First-principles data

- CdBaGeS4 (I-4, No. 82): r2SCAN meta-GGA B0 31 GPa